Task: estimate the HSE06@PBE result for cubic CsGeBr3 (Pm-3m).
Answer: calculated band gap 0.8 eV